Computed values

initially unpassivated, dimerized silicon (100) in the buckled p(2×2) structure, after taking up 6.8 HCl per nm² by adsorption, simulation cell with a 1.18 nm² cross-section parallel to the surface | r²SCAN+rVV10 (remark: a rebuilt layer, which a real surface needn't reach; from a provisional projection) | ICOHP prior to modification, averaged over the intact Si–Si back bonds of a lifted surface Si that ends up bound to 3 added Cl -5.84 eV | average ICOHP of the intact back bonds to Si after modification, for a lifted surface Si atom bonded to 3 added Cl -5.64 eV